Calculated properties

DFT-PBE gives MgZnCdO3 (Cm) a harmonic average of the effective mass of holes over crystal directions of 0.562 mₑ.
DFT-PBEsol gives Mg$_{2}$HfSnO$_{6}$ (R3) (remark: doubtful) a harmonic average of the effective mass of holes over crystal directions of 2.058 mₑ.
DFT-PBEsol gives HfZrSiGeO8 (I-4) a harmonic average of the effective mass of holes over crystal directions of 1.481 mₑ.
PW91 predicts that Au3NbSe2S2 (Cmm2) has a harmonic average of the effective mass of holes over crystal directions of 0.482 mₑ.
r²SCAN+D3(BJ) gives a nanosheet of 1T-SnSe$_{2}$ (4 layers thick) a harmonic average of the effective mass of holes over crystal directions of 0.447 mₑ.
mBJ predicts that In2PSb (Cm) has a harmonic average of the effective mass of holes over crystal directions of 0.089 mₑ.
rev-vdW-DF2 gives ordered GaTe$_{0.25}$Se$_{0.25}$S$_{0.5}$ (Cm) a harmonic average of the effective mass of holes over crystal directions of 0.360 mₑ.
DFT (LDA) predicts that a nanosheet of ordered MoSe$_{0.75}$S$_{0.25}$Te (remark: doubtful) has a harmonic average of the effective mass of holes over crystal directions of 0.946 mₑ.
DFT-PBEsol gives TlInTe5 (I-4) a harmonic average of the effective mass of holes over crystal directions of 0.209 mₑ, a Hill shear modulus of 14.28 GPa, a Young's modulus (Voigt–Reuss–Hill average) of 34.61 GPa, a highest Gamma-point phonon wavenumber of the calculated cell of 173.6 1/cm, an excess enthalpy over a mechanical mixture of I4/m In$_{2}$Te$_{5}$ and I4/m Tl$_{2}$Te$_{5}$ of 1.170 meV atom⁻¹ and a ν (Hill average) of 0.212.
DFT-r2SCAN gives Y2Lu2SO5 (C2) (remark: doubtful) a harmonic average of the effective mass of holes over crystal directions of 1.491 mₑ.
AM05 gives LaScAlGaO$_{6}$ (R3) (remark: doubtful) a harmonic average of the effective mass of holes over crystal directions of 1.984 mₑ.
DFT-PBE predicts that Ba$_{3}$B$_{6}$Sn$_{2}$O$_{16}$ (P$\bar{1}$) has a harmonic average of the effective mass of holes over crystal directions of 6.897 mₑ.
DFT-PBE predicts that Ga$_{4}$ScAlN$_{6}$ (Cm) (remark: doubtful) has a harmonic average of the effective mass of holes over crystal directions of 0.549 mₑ.
DFT-PBE gives ordered In$_{0.6}$Ga$_{0.4}$P$_{0.8}$As$_{0.2}$ (R3m) a harmonic average of the effective mass of holes over crystal directions of 0.082 mₑ, a Hill shear modulus of 35.20 GPa, a Young's modulus (Voigt–Reuss–Hill average) of 88.73 GPa, an elastic stiffness constant C$_{11}$ of 113.4 GPa and an elastic stiffness constant C$_{12}$ of 37.66 GPa.
PW91 gives ScAlO$_{3}$ (R3c) a harmonic average of the effective mass of holes over crystal directions of 1.106 mₑ.
DFT-r2SCAN predicts that WSSe (P$\bar{3}$m1) has a harmonic average of the effective mass of holes over crystal directions of 0.751 mₑ.
PBEsol+D3(BJ) gives a nanosheet of AsSbI$_{6}$ (R3) (2 layers thick) a harmonic average of the effective mass of holes over crystal directions of 1.169 mₑ.
DFT-PBE predicts that AlPO$_{4}$ (I$\bar{4}$) has a harmonic average of the effective mass of holes over crystal directions of 4.956 mₑ.
PBE+D3(BJ) gives ordered Mg$_{0.5}$Cd$_{0.5}$Sn$_{0.5}$Ge$_{0.5}$O$_{3}$ (R3) a harmonic average of the effective mass of holes over crystal directions of 2.034 mₑ.
DFT-PBEsol gives Ga$_{2}$AlP$_{2}$As (Cm) a harmonic average of the effective mass of holes over crystal directions of 0.216 mₑ, a Hill shear modulus of 47.40 GPa and a Young's modulus (Voigt–Reuss–Hill average) of 118.8 GPa.
DFT-PBEsol predicts that ordered Cd$_{0.2}$Mg$_{0.6}$Zn$_{0.2}$Te (Pm) has a harmonic average of the effective mass of holes over crystal directions of 0.331 mₑ and an excess enthalpy over a mechanical mixture of Cm CdZn$_{4}$Te$_{5}$ and Cm CdMg$_{4}$Te$_{5}$ of 8.615 meV atom⁻¹.
RPBE predicts that YNbO$_{4}$ (P2/c) has a harmonic average of the effective mass of holes over crystal directions of 1.775 mₑ.
DFT-PBEsol gives K$_{5}$RbF$_{6}$ (C2/m, No. 12) (remark: doubtful) a harmonic average of the effective mass of holes over crystal directions of 3.170 mₑ.
DFT-r2SCAN predicts that Pb5SSe2Te2 (R3m) (remark: doubtful) has a harmonic average of the effective mass of holes over crystal directions of 0.141 mₑ.
DFT-PBEsol gives Mg$_{3}$ZnCd$_{2}$Te$_{6}$ (Cm) a harmonic average of the effective mass of holes over crystal directions of 0.255 mₑ, a Hill shear modulus of 13.90 GPa, a Young's modulus (Voigt–Reuss–Hill average) of 37.39 GPa, a highest Gamma-point phonon wavenumber of the calculated cell of 256.6 1/cm, an excess enthalpy over a mechanical mixture of R3m MgCdTe$_{2}$ and R3m MgZnTe$_{2}$ of -2.253 meV atom⁻¹ and a ν (Hill average) of 0.345.
r²SCAN+D4 gives Al$_{5}$GaN$_{6}$ (P31m) a harmonic average of the effective mass of holes over crystal directions of 0.707 mₑ.
DFT (LDA) predicts that In3Ga3Se2Te4 (Cm) has a harmonic average of the effective mass of holes over crystal directions of 0.323 mₑ.
AM05 predicts that MgZnSiGeO6 (R3) has a harmonic average of the effective mass of holes over crystal directions of 2.857 mₑ.
DFT-PBE gives ordered Hf$_{0.5}$Ti$_{0.5}$SiO$_{4}$ (Imm2) a harmonic average of the effective mass of holes over crystal directions of 1.701 mₑ.
DFT-r2SCAN gives a nanosheet of orthorhombic GeS (Pnma) (1L nanosheet) a harmonic average of the effective mass of holes over crystal directions of 0.312 mₑ.
DFT-r2SCAN gives ScAlNb$_{2}$O$_{8}$ (C222) (remark: doubtful) a harmonic average of the effective mass of holes over crystal directions of 3.398 mₑ.
PBE+D3(BJ) gives ordered Sn$_{0.25}$Ge$_{0.25}$Si$_{0.5}$O$_{2}$ (Pm) a harmonic average of the effective mass of holes over crystal directions of 1.437 mₑ.